reaction BH₂(OH)(g) + e⁻ → BH(OH)⁺(g) + H(g) + 2e⁻
functional: PBE0-D3(BJ)//ωB97X-D3(BJ)
remark: not checked against measurements
thermochemical threshold Eth(0 K): 11.33 eV

elementary step SiF₂CH₃* + * → SiFCH₃* + F* on CoSi₂(111) with Si termination
functional: RPBE//rev-vdW-DF2
remark: not checked against measurements
reaction energy E_rxn, non-interacting separate adsorbates: 0.30 eV

Ru(0001) surface with a full monolayer of hydrogen adsorbed at fcc sites, reaction MoCl5 → MoCl4* + Cl*, 1.01 nm² cell
functional: r²SCAN+rVV10
remark: not checked against measurements
reaction energy before product desorption, relative to the separated reactants, with the surface annealed: -1.15 eV

surface reaction HCO(ads) → CO(ads) + H(ads) on C49-TiSi₂(021) with Si termination (lattice parameters a < c < b)
functional: rev-vdW-DF2
remark: not checked against measurements
reaction energy E_rxn, non-interacting separate adsorbates: -0.04 eV

the gas-phase dissociative electron attachment e⁻ + MoOCl(OEt) → MoOCl + OEt⁻
functional: r²SCAN-D4//ωB97X-D3(BJ)
remark: not checked against measurements
thermochemical threshold Eth(0 K): 2.52 eV

a-InGaO (In:Ga = 1:2), In atom (with a share of the trapped electrons; neighbours O at 2.01, 2.10 and 2.22 Å; nearest metal Ga at 2.49 Å; 2.19 Å from the defect) at an O vacancy (charge 0; the missing O was bonded to 1 In and 2 Ga; nearest metals Ga at 1.6 Å, Ga at 1.8 Å, In at 2.2 Å, Ga at 3.2 Å and Ga at 3.5 Å)
functional: r²SCAN
remark: a learned potential made the glass
defect-induced increase in the s-electron population of the atom's sphere: 0.17

process HfI(g) + e⁻ → Hf⁺(g) + I(g) + 2e⁻
functional: PBE0-D3(BJ)//ωB97X-D3(BJ)
remark: not checked against measurements; includes a large, rough spin-orbit shift; an atom's spin-orbit lowering may be too small
thermochemical threshold Eth(0 K): 10.04 eV

YNb₆Sn₆ (space group P6/mmm, #191), r2SCAN structure
functional: PBEsol + Boltzmann transport with a constant relaxation time
remark: the same calculation in r2SCAN missed its lab check on Hall coefficients for a constant mean free path
ordinary Hall coefficient R0 at 295 K in a weak field parallel to a (negative for electron-like carriers): -12.2 ×10⁻¹⁰ m³/C
295 K low-field ordinary Hall coefficient (B along c, electrons negative, holes positive): -4.24 ×10⁻¹⁰ m³/C
ordinary ⟨RH⟩ (295 K, B → 0, orientation average): -9.57 ×10⁻¹⁰ m³/C

the reaction Hf(N(CH3)2)2* + H* → Hf(N(CH3)2)* + HN(CH3)2* on Si-terminated HfSi(210) (axes b < c < a)
functional: RPBE//rev-vdW-DF2
remark: a lower minimum lies just before the saddle; no saddle was found on the path
activation energy along the proposed path, from separately adsorbed reactants: 1.08 eV

Si-Si bond cleavage in SiH(OSiH₃)₂-SiH₃ (a cluster model of the native oxide on silicon) by OH⁻ in aqueous solution, 3 further explicit waters, etchant at 1 mol/L, associative path
functional: LC-ωPBE-D3(BJ)/SMD//B3LYP-D4
remark: this method missed its lab check; rough, as its top isn't a saddle
overall free-energy barrier ΔG‡ (25 °C, largest climb from the reactants or any earlier minimum): 43.9 kJ/mol
log10(k_Eyring/s⁻¹) per bond at 25 °C with 1 mol/L etchant: 5.1

reaction Pt(MeCp)* → Pt* + (MeCp)* on Si-terminated PtSi(011) (axes b < a < c)
functional: rev-vdW-DF2
remark: the saddle is mainly another motion than the bond's breaking
Pt–C distance in the transition state, breaking bond: 2.57 angstrom
magnitude of the TS imaginary frequency with the slab atoms held fixed: 88 cm-1
net adsorbate charge at the transition state from Bader analysis: -1.10 e
zero-point energy correction to the forward activation energy: -0.04 eV

anatase titania (space group I4₁/amd, #141), substitutional Mn on the Ti site, in its lowest form at each charge
functional: HSE
remark: the supercell may bias an open shell's anisotropy; not checked against measurements
formation energy sensitivity to equibiaxial tensile strain in the (001) plane for the defect with charge 0, ∂E_form/∂ε: 13 meV/%
dE_f/dε (uniaxial stress ∥ [100], tensile ε > 0, q = 0): 5 meV/%

Ge-substituted GaN (P63mc, Ga-site dopant fraction 2.78%, dopant concentration 1.2×10²¹ cm⁻³), periodic array of neutral dopants, at the undoped r2SCAN lattice, no spin-orbit coupling
functional: HSE06 on r²SCAN geometries
remark: this method missed its lab check
Fermi level position with respect to the valence band edge (EF − Ev): 4.385 eV
absorption-edge blueshift: 1.386 eV
m*_opt (electrons): 0.436 m_e
Drude plasma frequency: 1.97 eV

t-Hf₀.₅Zr₀.₅O₂:Sc (P42/nmc) with 6.25% Sc on the cation sublattice and 1.56% charge-compensating V_O on the O sublattice, clamped to the polar phase's (111) plane at -1% biaxial strain, in its own lowest orientation, one quasi-random Hf15Zr15Sc2O63 cell
functional: r²SCAN+rVV10
ECN of O: 3.4
average bond distance of O to its bonded neighbors: 2.142 angstrom

molybdenum (space group Im3̄m, #229), F interstitial at the 1/2⟨111⟩ screw dislocation, Burgers vector 1/2⟨111⟩, line along ⟨111⟩, one defect per 8.1 Å of line
functional: r²SCAN on PBEsol geometries
remark: this method missed its lab check in other metals
dislocation binding energy Eb (Eb > 0 means attraction): 1.56 eV

Mo–Ta pair (neutral atoms, isolated), lowest electronic state found
functional: scalar-relativistic r²SCAN
excitation energy from the lowest to the next electron configuration found at 0.8 Å: 0.81 eV
excitation energy from the lowest to the next electron configuration found at 1.8 Å: 0.28 eV
excitation energy from the lowest to the next electron configuration found at 2 Å: 0.14 eV